compound, symmetry, system, method, remark, result
"Si2Cl6 adsorbed on the PF3-precovered (3.4 nm⁻²), Co/Si-terminated CoSi(100) surface", -, 1.17 nm² surface supercell, rev-vdW-DF2, this method missed its lab check on clean surfaces; an adsorbed state may be short-lived, adsorption energy penalty vs. the clean surface (positive = weaker binding) 0.69 eV
P solute at the Cu(111)∥BLG coincidence-lattice interface, -, "1 solute per 0.66 nm², 12:13 surface-cell coincidence, twist 16.1°, graphene strain -1.5% and -1.5%", r2SCAN+rVV10, "not checked against measurements; an idealized interface, with no sites tried inside the graphene", free-surface segregation energy from a substitutional site in bulk Cu (negative if bound) (solute on the graphene fracture surface) 3.42 eV
beta-Ga2O3, No. 12, "Li_Ga–Hf_Ga center, charge +1, spin 1, on the Ga site with 4 O at a mean 1.84 Å and the Ga site with 6 O at a mean 2.00 Å, about C1 symmetry", r2SCAN on HSE06 geometries, -, summed spin population Σρ(Ga) -0.04 electrons; summed spin population Σρ(Hf) 0.00 electrons; summed spin population Σρ(Li) -0.01 electrons; summed spin population Σρ(O) 2.05 electrons
reaction Co(tmeda)Cl2* → Co(CH3N(CH3)CH2CHN(CH3)CH3)Cl2* + H* on Co/Si-terminated CoSi2(110), -, tmeda: tetramethylethylenediamine, rev-vdW-DF2, this method puts whole depositions too far uphill, "energy change of the surface reaction, each species adsorbed on its own 0.02 eV"
V2AlC, No. 194, "Li diffusing by the vacancy mechanism, substitutional on the Al site, paired with V_Al", r2SCAN, -, local magnetic moment on Li in the transition state 0 μ_B; relaxation volume ΔV_rel at the transition state 2.4 Å^3; shortest Li–V separation in the transition-state geometry 2.74 Å; shortest Li–Al separation in the transition-state geometry 2.79 Å
pristine (100) face of TiN, -, "ordered monolayer of the amine C4H11N (R-NH2 → RNH2*, R = butyl), 4.48 molecules per square nanometre, with 2 in the computational cell", BEEF-vdW on rev-vdW-DF2 geometries, not checked against measurements, grafting energy per molecule from the vapour onto the ungrafted surface (favourable when negative) -0.67 eV; work function of the surface without the monolayer 3.14 eV
m-ZrO2, -, "Nb_Zr–Cl_O center, most favourable atomic arrangement for each defect charge", r2SCAN, the supercell may bias an open shell's anisotropy; not checked against measurements, "slope of defect formation energy vs. (001) biaxial tensile strain, charge state -1, Fermi level at VBM -227 meV/%; strain derivative of the defect formation energy under uniaxial tension along [100], charge state -1, Fermi level at the VBM -60 meV/%"
Ge(110) with 1 ML on-top H (one per top Ge) and 1.5 O/nm² adsorbed, -, "reaction H2O(g) → O(surface) + H2(g), surface unit cell of 1.36 nm²", RPBE//r2SCAN+rVV10, r2SCAN+rVV10 missed its lab check on metals, "coverage-averaged reaction energy, 0 → this coverage 0.02 eV"
the reaction CH2CH(O)CCH* + O* → CHCCH(CH)O* + OH* on Rh(100), -, -, optB88-vdW//rev-vdW-DF2, not checked against measurements, "energy change of the surface reaction, each species adsorbed on its own -0.01 eV"
amorphous InGaZnO4 with a surface OH density of 6.9 nm⁻², -, "band of the O-H stretch of OH bonded to two Zn (one mode per cell) at the reacting site before the step O-H* + AlMe3 → O-AlMe2* + CH4, 1.2 nm² supercell", r2SCAN+rVV10, "such values missed their lab check in r2SCAN+rVV10; one small patch, and a learned potential made the glass", harmonic vibrational wavenumber ν̃ 3762 cm-1; Morse-estimated fundamental ν_01 3573 cm-1; harmonic wavenumber after deuteration (H → D) 2739 cm-1
amorphous In-Ga-Zn oxide (In:Ga:Zn = 1:4:1), -, "Ga atom (bonded to 4 O at 1.80 to 1.93 Å), defect-free, quenched sample 7", r2SCAN, such values missed their lab check; a learned potential made the glass, ⁷¹Ga quadrupole coupling C_Q (eQV_zz/h) -29.8 MHz; EFG asymmetry parameter η 0.45
ZrSi2, No. 63, "diffusion of interstitial He, highest saddle point on the [001] migration path, He adjacent to 2 Zr and 4 Si", r2SCAN, -, closest He-Zr contact 1.97 Å; closest He-Si contact 2.31 Å; He offset from the nearest ideal Zr position 1.82 Å; jump length of He 1.66 Å
ordered Hf0.5Zr0.5O2, No. 7, "Si_Hf–N_O center, polar orthorhombic phase, Hf and Zr in alternate (001) planes, charge -1, at a 4-fold site of O, C1 symmetry, local vibrational mode: the 3rd highest of 3", r2SCAN, "its lab check passed, but had no case like this", ω_harm 855 cm-1; harmonic vibrational frequency with silicon-30 substituted for the defect's silicon-28 atom 853 cm-1; harmonic wavenumber after ¹⁴N → ¹⁵N isotopic substitution at the defect N atom 851 cm-1
pristine Al(111), -, "ordered monolayer of the thiol C11H24OS (R-SH → RS* + ½ H2, R = 11-hydroxyundecyl), 4.84 molecules per square nanometre, with 1 in the computational cell", rev-vdW-DF2, not checked against measurements, work function of the surface without the monolayer 4.32 eV
near-interface O vacancy in a-SiO2/β-Ga2O3(-201), -, "2.9 Å into the β-Ga2O3 from interface 1, total charge +1, reaction: H in the O vacancy → the vacancy + H on a nearby anion", HISS, one path at one site in one model; not checked against measurements, E_TS − E_IS 2.29 eV; energy of the transition state relative to the final state 1.58 eV; E_FS − E_IS 0.71 eV
N on O's site near the interface of amorphous Al2O3 on amorphous InGaZnO4, -, 6.6 Å into the amorphous InGaZnO4 from interface 2, TASK, one site in one model; a metastable level in HSE06; the glass itself may hold the carrier; includes a wider rearrangement of the stack; its depth differs with its charge; the same calculation in HSE06 missed its lab check, thermodynamic transition level ε(+1/0) relative to the valence band maximum of amorphous InGaZnO4 0.38 eV
single Ti atom adsorbed on clean RuAl(110), -, unreacted with the surface, r2SCAN+rVV10, this method missed its lab check; the program warned about an electronic state; the slab's magnetism may be an artefact, energy released on adsorbing a free atom from vacuum (positive if exothermic) 5.60 eV
Al3Sc, No. 221, Be_Sc, PBEsol on r2SCAN geometries, not checked against measurements, solution energy of Be relative to bulk Be and bulk Sc 3.50 eV
amorphous Si52N56H16 (a model of Si-rich SiN:H at 13 at.% H concentration), -, "reaction Si-Si + H2 → Si-H + H-Si of one molecule with one Si-Si bond, one bond of length 2.37 Å picked for a low product, attacked Si linked to 3 N and 1 Si, leaving Si linked to 3 N and 1 Si making 98°, 98° and 117° with the bond", PBE0-D3(BJ) on r2SCAN+rVV10 geometries, the glass is a bond-switching model, computed electronic gap of the cell at k = 0 before the gas molecule enters 3.99 eV; computed E_g(Γ) of the cell in the reactant complex 4.00 eV; computed HOMO–LUMO gap of the product cell at Γ 4.01 eV
Hf0.5Zr0.5O2 in space group Pca2₁ (No. 29), -, "lattice-matched to the polar phase's (011) plane under -3% biaxial strain, own minimum-energy orientation, cation disorder from a single Hf16Zr16O64 SQS", PBEsol, not checked against measurements, pseudocubic short-axis length 5.050 Å; intermediate edge length of the pseudocubic cell 5.050 Å; longest edge of the pseudocubic cell 5.085 Å
"NH2/NH-terminated β-Si3N4(0001) (6.0 NH2 nm⁻², 6.0 NH nm⁻²)", -, "reaction Hf-N-H* + TiCl4 → Hf-N-TiCl3* + HCl (next cycle's ligand exchange; following N-H* + HfCl4 → N-HfCl3* + HCl and then N-HfCl3* + NH3 → N-HfCl2(NH2)* + HCl and then N-HfCl2(NH2)* + NH3 → N-HfCl(NH2)2* + HCl and then N-HfCl(NH2)2* + NH3 → N-Hf(NH2)3* + HCl; the grafted Hf is bonded to one N and two NH2 of the surface), surface cell area 1.50 nm²", HSE06-D3(BJ)//r2SCAN+rVV10, r2SCAN+rVV10 missed its lab check on barriers; a higher saddle may lie on the way; a lower path may exist; the saddle covers only a later part of the step; the saddle covers only part of the step; the saddle may be that of another motion, reverse activation energy from the adsorbed products 0.87 eV
wurtzite ZnO, No. 186, "Pd_Zn, charge 0, spin 1, about Cs symmetry, nucleus: O with 3 Zn at 1.93 to 1.97 Å and 1 Pd at 2.13 Å, 2.13 Å from the atom with the most spin, mean of 2 alike", r2SCAN on HSE06 geometries, in a test radical the isotropic part was over 25% off the all-electron value, a_iso(¹⁷O) -14.7 MHz; anisotropic ¹⁷O hyperfine coupling constant b (A∥ = a + 2b) -6.93 MHz
amorphous indium gallium oxide with an atomic In:Ga ratio of 3:1, -, "O atom (of a hydroxyl; neighbours Ga at 2.05 Å (which has 6 O), In at 2.15 Å (6 O); H at 0.973 Å; 0.97 Å from the defect) at interstitial H (charge +1; as a hydroxyl; nearest metals Ga at 2.2 Å, In at 2.6 Å, In at 3.0 Å, Ga at 3.1 Å and In at 3.2 Å), 1 eV line broadening, absolute energy scale set by the measured peak of ZnO", LAK with a full core hole on r2SCAN geometries, not checked against measurements; a learned potential made the glass, "σ_peak (O K-edge absorption, 1st of 4 peaks) 1.32 Mb; O K-edge XANES peak height (absolute cross section, 2nd of 4 peaks) 0.62 Mb; peak absorption cross section σ_peak at the oxygen K edge (3rd peak out of 4) 0.51 Mb; O K-edge NEXAFS peak height (absolute cross section, 4th of 4 peaks) 0.52 Mb"
"complex of two neighboring C_S defects, one in each S plane, in free-standing single-layer 2H-MoS2", -, -, r2SCAN+rVV10, not checked against measurements, binding energy of the complex for neutral pair from neutral constituents (positive = bound) 0.52 eV
exchange reaction InHCl2(g) + SiH4(g) → InH2Cl(g) + SiH3Cl(g), -, -, transition-state theory with Eckart tunneling on ωB97M-V//ωB97X-D3(BJ), not checked against measurements, "log10 P_rxn (per collision, T = 100 °C, high-pressure limit) -15.2; log10 P_rxn (per collision, T = 200 °C, high-pressure limit) -12.8; log10 P_rxn (per collision, T = 300 °C, high-pressure limit) -11.2; log10 P_rxn (per collision, T = 400 °C, high-pressure limit) -10.1"
GeHF3 + HF → GeF4 + H2 (gas-phase protonolysis), -, -, ωB97M-V//ωB97X-D3(BJ), -, enthalpy change from reactants to products at 298 K -32.5 kJ/mol; ΔG of reaction at 100 °C and 1 bar -19.6 kJ/mol; ΔG of reaction at 200 °C and 1 bar -16.5 kJ/mol; ΔG of reaction at 300 °C and 1 bar -13.5 kJ/mol; ΔG of reaction at 400 °C and 1 bar -10.7 kJ/mol
pristine Ta(110), -, "N atom (bonded to 5 Ta of the surface) of adsorbed atomic N, at a coverage of 0.81/nm²", r2SCAN+rVV10, -, minimum adsorbate–substrate bond length d(N–Ta) 2.02 Å; distance from N to the farthest surface Ta atom bonded to it 2.43 Å; vertical distance above the highest heavy atom of the adsorbate-free surface 0.3 Å
gaseous SiMeEt, -, name: ethyl(methyl)silicon, binary-encounter-Bethe (BEB) theory on G0W0 levels//ωB97X-D3(BJ), not checked against measurements, electron-impact TICS at 70 eV 13.4 Å²; electron-impact TICS at 100 eV 12.7 Å²; electron-impact TICS at 200 eV 9.65 Å²; electron-impact TICS at 500 eV 5.47 Å²; electron-impact TICS at 1000 eV 3.27 Å²
alpha-quartz SiO2, P3221, "C on Si's site next to interstitial H, net spin 1 μB at charge 0 and 0 μB at charge -1, in a metastable form at charge -1", HISS, it has rearranged away from the named sites; one charge is never the lowest (negative U); such values missed their lab check, "Franck–Condon shift d_FC in charge state 0, from the geometry of charge state -1 2.13 eV; Huang–Rhys factor for lattice relaxation after the charge-state change -1 → 0, evaluated in charge state 0 37; effective phonon energy at charge 0, 0/-1 configuration coordinate 53 meV; Franck–Condon shift d_FC in charge state -1, from the geometry of charge state 0 2.15 eV; Huang–Rhys factor for lattice relaxation after the charge-state change 0 → -1, evaluated in charge state -1 33; effective phonon energy at charge -1, 0/-1 configuration coordinate 59 meV"
"Si(111) with a full layer of F, one on each top Si atom", -, "etch step (*Si)3Si• + PF5(g) → (*Si)3SiF + PF4(g) (the dangling bond taking F from PF5), surface unit cell of 1.15 nm²", HSE06-D3(BJ)//r2SCAN+rVV10, this method missed its lab check on barriers; a structure isn't fully relaxed; semilocal DFT tends to lower or remove radicals' barriers, transition-state energy relative to the separated reactants 0.82 eV
amorphous gallium zinc oxide with an atomic Ga:Zn ratio of 1:2, -, "H atom (neighbours Zn at 1.61 Å (which has 3 O), Zn at 1.68 Å (3 O); nearest O at 2.59 and 2.74 Å) at interstitial H (charge -1; as H on metal; nearest metals Zn at 1.6 Å, Zn at 1.7 Å, Zn at 2.9 Å, Zn at 3.1 Å and Ga at 3.2 Å)", HSE06 on r2SCAN geometries, "such values missed their lab check, which had only other elements; a learned potential made the glass; usually not the lowest form at this charge", ²H QCC (C_Q) 0.069 MHz; EFG asymmetry parameter η 0.50
wurtzite GaN, P63mc, "interstitial Ir, charge 0, spin 1/2, about Cs symmetry, nucleus: Ga with 2 N at 1.85 to 1.88 Å and 1 Ir at 2.21 Å, 2.21 Å from the atom with the most spin", HSE06, the isotropic part lacks core polarization, Fermi contact term for ⁶⁹Ga -42.6 MHz; Ga-69 dipolar hyperfine constant A_dip (A∥ = A_iso + 2A_dip) 1.15 MHz